{"formula": "BeZnTe2", "sg": "Pm, no. 6", "case": "Pm order with 58% unlike pairs", "xc": "MACE-MPA-0 (machine-learned potential)", "compression modulus [GPa]": 54}
{"formula": "Co2GaGe", "sg": "Fm-3m, no. 225", "case": "on the lattice of Co2AlGe", "xc": "GGA-PBEsol", "compression modulus [GPa]": 212}
{"formula": "Li2Pb2Se3", "sg": "C2/m, no. 12", "xc": "optB88-vdW", "compression modulus [GPa]": 26}
{"formula": "CdBe4S3Te2", "sg": "Imm2", "xc": "PET-OMAD-S (machine-learned potential)", "compression modulus [GPa]": 70}